Computed values

Crystal  System  Functional  Remark  Base-10 logarithm of the per-site net rate in s⁻¹ at 150 °C, assuming no competing reactions  Base-10 logarithm of the per-site net rate in s⁻¹ at 250 °C, assuming no competing reactions  Base-10 logarithm of the per-site net rate in s⁻¹ at 350 °C, assuming no competing reactions
a-SiO2 (4.1 OH/nm²)  reaction O-H* + Hf(NMe2)4 → O-Hf(NMe2)3* + HNMe2 (Hf(NMe2)4 = tetrakis(dimethylamido)hafnium) at a full inhibitor layer of pivalic acid (bound by tBuCOOH + OH* → C5H9O2* + H2O; 2.8 per nm²), 1.45 nm² supercell, gas pressure 10 Pa  transition-state theory on optB88-vdW//r2SCAN+rVV10  not checked against measurements; an unconfirmed saddle; one patch of a glass that a learned potential made; the slab has a lower form; with estimated vibrations  -2.1  -3.2  -3.9
amorphous Si3N4 with surface densities of 4.3 NH2 and 4.3 NH per nm²  reaction [C5HF6O2]* + Ru(EtCp)2 → EtCp* + [C5HF6O2]Ru(EtCp) (Ru(EtCp)2 = bis(ethylcyclopentadienyl)ruthenium) at a full inhibitor layer of hexafluoroacetylacetone (enol) (bound by Hhfac + NH2* → C5HO2F6* + NH3; 1.7 per nm²), 1.16 nm² supercell, gas pressure 10 Pa  transition-state theory on optB88-vdW//r2SCAN+rVV10  not checked against measurements; from a constrained structure, not a true saddle; its edge-sharing tetrahedra may be unusually reactive; one patch of a glass that a learned potential made; the final products' energy is unknown; the slab has a lower form; with estimated vibrations  -50.3  -41.0  -34.6